Crystal	System	Theory	Remark	Result
gaseous Co(CO)(NO)(NCMe)⁻	doublet, anion of: (acetonitrile)(carbonyl)(nitrosyl)cobalt	ωB97X-D3(BJ)	the ion is at best metastable	Hirshfeld charge q(Co) -0.15 e; q_Hirshfeld(CO) -0.38 e; Hirshfeld charge on the nitrosyl ligand -0.46 e; Hirshfeld charge on the acetonitrile ligand 0.00 e; net Hirshfeld spin population at the Co site -0.92; Hirshfeld spin population of the CO ligand 0.38
gaseous Co(PF3)3⁻	singlet, anion of: tris(trifluorophosphine)cobalt	ωB97X-D3(BJ)	-	Hirshfeld charge q(Co) -0.28 e; Hirshfeld charge on each trifluorophosphine ligand -0.24 e